| crystal | system | method | remark | min. Ru-Ru bond distance [Å] | longest Ru-Ru bond distance [Å] | Ru–B bond length to the adsorbate [Å] |
|---|---|---|---|---|---|---|
| bare Ru(0001) | surface Ru atom (bonded to 9 Ru, and to B of the adsorbate; level with the adsorbate-free surface's top heavy atom) beside reacted BCl3 (split into BCl2 (on Ru) and Cl (on Ru)), coverage 0.99 per nm² | r2SCAN+rVV10 | other products may be lower | 2.61 | 2.80 | 2.07 |